[PBEsol] Al₂CTe (R3m, no. 160), (11-20) slab, 9.2 Å thick layer (remark: doubtful: it includes the strain energy of another functional's geometry): surface energy = 0.54 J/m2
[LAK] C15 CaAl2 (Fd-3m), Ga substituting for Al, 1 in 16: density of states within about 0.4 eV of the Fermi level = 0.462 states/eV per atom
[LDA] Hf3ZrO4S2Te2 (P1): theoretical band gap = 1.59 eV
[PBEsol] cadmium zinc sulfide (CdZnS₂) (P3m1, no. 156), (11-20) slab, 9.8 Å thick layer: electron affinity = 4.07 eV
[PBE] BN (boron nitride), (110) film, t ≈ 8 Å, outermost B atoms replaced with In: work function = 3.90 eV
[r²SCAN+D3(BJ)] GeSi₂N₄ (Cc, no. 9), selenium incorporated on the nitrogen sublattice (SeN) (site 2 of 4), 1 of 16 replaced (remark: doubtful: it includes the strain energy of another functional's geometry): substitution energy = 5.89 eV
[PBE+D3(BJ)] TiAsCl (P3m1, no. 156) (remark: doubtful): mean electron effective mass = 4.32 m_e
[PBE+D3] As2Se3 (R-3m): theoretical smallest direct gap = 0.316 eV; vs experimental value: As2Se3 (phase not stated): smallest direct gap 2.2 eV (single crystal, optical absorption and photoconduction)